Crystal  Symmetry  System  Functional  Result
Ru7Si4  P-6m2  on the lattice of Ni7Si4  DFT-PBE  mean distance to the closest neighbouring atom 2.295 angstrom; mean first-shell distance ⟨R⟩ for the Ru site 2.507 angstrom
ordered W0.5Mo0.5S2  -  atomically thin sheet  DFT-PBE  mean distance to the closest neighbouring atom 2.414 angstrom; vertical height h between the lowest and highest atoms 3.135 angstrom; a-axis length 3.185 angstrom; b-axis lattice constant 5.517 angstrom; mean S-site bond distance (CN = 3) 2.416 angstrom